SevenNet-l3i5 (machine-learned potential) run on K₂PdBr₄ in P4/mmm, +3% uniaxial strain along [001] finished: strain energy = 1.636 meV per atom, stress along the uniaxial loading direction (positive for tension) = 0.478 GPa
PET-OMat-S+D3(BJ) (machine-learned potential) run on antifluorite K₂Te, +1% uniaxial strain along [001] finished: strain energy = 0.284 meV per atom, stress along the uniaxial loading direction (positive for tension) = 0.204 GPa
r²SCAN run on cubic Rb₂Te, -3% uniaxial strain along [001] finished: strain energy = 2.225 meV per atom, stress along the uniaxial loading direction (positive for tension) = -0.442 GPa
PET-OMAD-S (machine-learned potential) run on zinc-blende GaP in F-43m, -2.25% biaxial strain in the (001) plane finished: strain energy = 8.183 meV per atom, mean in-plane stress σ∥ (positive = tensile) = -2.950 GPa
PBE run on O3-NaRhO₂ in R3̄m, +3% biaxial strain in the (11-20) plane finished: strain energy = 13.73 meV per atom, mean in-plane stress σ∥ (positive = tensile) = 6.209 GPa
MACE-MPA-0 (machine-learned potential) run on CuAu-type InGaP₂, -2% biaxial strain in the (001) plane finished: strain energy = 6.365 meV per atom, mean in-plane stress σ∥ (positive = tensile) = -2.161 GPa
r²SCAN run on NaPF₆ in Fm3̄m, +4.5% biaxial strain in the (001) plane (remark: doubtful) finished: strain energy = 8.520 meV per atom
PET-MAD-S 1.6+D3(BJ) (machine-learned potential) run on rhombohedral KNbO₃, -0.75% biaxial strain in the (0001) plane finished: strain energy = 1.179 meV per atom, mean in-plane stress σ∥ (positive = tensile) = -1.986 GPa
PBEsol run on zinc-blende ZnS, -0.5% uniaxial strain along [111] finished: strain energy = 0.219 meV per atom, stress along the uniaxial loading direction (positive for tension) = -0.609 GPa
GFN1-xTB (tight binding) run on zinc-blende SiGe, -1.6% biaxial strain in the (001) plane finished: strain energy = 4.484 meV per atom, mean in-plane stress σ∥ (positive = tensile) = -1.959 GPa
PET-MAD-S 1.6 (machine-learned potential) run on rutile SnO₂ in P4₂/mnm, +3% biaxial strain in the (001) plane finished: strain energy = 19.86 meV per atom, mean in-plane stress σ∥ (positive = tensile) = 8.288 GPa
MACE-MPA-0 (machine-learned potential) run on ZnO, +2.25% uniaxial strain along [0001] finished: strain energy = 2.863 meV per atom, stress along the uniaxial loading direction (positive for tension) = 3.356 GPa
PET-OMat-S (machine-learned potential) run on GaAs, +3% biaxial strain in the (111) plane finished: strain energy = 17.59 meV per atom, mean in-plane stress σ∥ (positive = tensile) = 3.704 GPa
SevenNet-0 (machine-learned potential) run on BN in F-43m, +0.5% biaxial strain in the (111) plane finished: strain energy = 0.811 meV per atom, mean in-plane stress σ∥ (positive = tensile) = 4.367 GPa
SevenNet-l3i5 (machine-learned potential) run on Ba₂N in R3̄m, +2% biaxial strain in the (0001) plane finished: strain energy = 5.130 meV per atom, mean in-plane stress σ∥ (positive = tensile) = 1.095 GPa
Tersoff (force field) run on alpha-quartz SiO₂, +1% biaxial strain in the (0001) plane finished: strain energy = 0.881 meV per atom, mean in-plane stress σ∥ (positive = tensile) = 1.039 GPa
r²SCAN run on B6P in R-3m, +2.4% biaxial strain in the (0001) plane finished: strain energy = 15.55 meV per atom, mean in-plane stress σ∥ (positive = tensile) = 12.27 GPa
PET-OMAD-S (machine-learned potential) run on CaCN₂ in R3̄m, +1.6% biaxial strain in the (0001) plane, other dimensions held finished: strain energy = 2.980 meV per atom, mean in-plane stress σ∥ (positive = tensile) = 2.019 GPa
PBE run on PtS in P4₂/mmc, -4.5% biaxial strain in the (001) plane finished: strain energy = 38.00 meV per atom, mean in-plane stress σ∥ (positive = tensile) = -7.108 GPa
GFN1-xTB (tight binding) run on Ir, +2.25% shear strain between [001] and [110] finished: strain energy = 3.430 meV per atom, shear stress σs = 2.979 GPa
SevenNet-0 (machine-learned potential) run on HfSiC₂ in P3m1, -0.8% uniaxial strain along [1-100] finished: strain energy = 0.566 meV per atom, stress along the uniaxial loading direction (positive for tension) = -1.757 GPa
LDA run on cubic Ca₃PCl₃, -3% biaxial strain in the (001) plane finished: strain energy = 19.64 meV per atom, mean in-plane stress σ∥ (positive = tensile) = -4.600 GPa
rigid-ion Morse (force field) run on MgAl₂O₄ spinel in Fd3̄m, -4.5% biaxial strain in the (001) plane finished: strain energy = 28.41 meV per atom, mean in-plane stress σ∥ (positive = tensile) = -11.53 GPa
PBEsol run on GaAl₂N₃ in P3m1, -3% biaxial strain in the (0001) plane, other dimensions held finished: strain energy = 34.07 meV per atom, mean in-plane stress σ∥ (positive = tensile) = -17.37 GPa
PBEsol run on fluorite-type PtGa2 in Fm-3m, +2% biaxial strain in the (110) plane (remark: doubtful) finished: strain energy = 4.133 meV per atom
PET-OMAD-S (machine-learned potential) run on Al, -1% uniaxial strain along [001] finished: strain energy = 0.439 meV per atom, stress along the uniaxial loading direction (positive for tension) = -0.852 GPa
PET-OMAD-S (machine-learned potential) run on ZrTe in P6̄m2, +2.4% uniaxial strain along [0001], other dimensions held finished: strain energy = 8.406 meV per atom, stress along the uniaxial loading direction (positive for tension) = 4.689 GPa
r²SCAN run on ScInN₂ in P4/mmm, -1% biaxial strain in the (001) plane finished: strain energy = 3.069 meV per atom, mean in-plane stress σ∥ (positive = tensile) = -3.906 GPa
PET-OMat-S (machine-learned potential) run on Zn₂STe in P4̄m2, +1.2% biaxial strain in the (001) plane finished: strain energy = 1.634 meV per atom, mean in-plane stress σ∥ (positive = tensile) = 0.883 GPa
PET-OMat-S (machine-learned potential) run on 9R Li in R3̄m, +2.25% shear strain between [11-20] and [0001] finished: strain energy = 0.149 meV per atom, shear stress σs = 0.094 GPa
PET-OMAD-S (machine-learned potential) run on GeSi₃ in P4̄m2, +1.2% biaxial strain in the (110) plane finished: strain energy = 2.428 meV per atom, mean in-plane stress σ∥ (positive = tensile) = 1.546 GPa
revPBE+D3(BJ)+SOC run on B₂PSb in R3m, +2% biaxial strain in the (0001) plane finished: strain energy = 11.04 meV per atom, mean in-plane stress σ∥ (positive = tensile) = 5.995 GPa